DFT results

crystal, space group, functional, enthalpy of formation [eV/atom]
Cr2NiIn, Cmm2, r2SCAN, -0.02